Computed values

Crystal; Symmetry; Functional; Energy relative to the P4mm structure [meV/atom]
ferroelectric LiNbO3; R3c; LAK; -88.07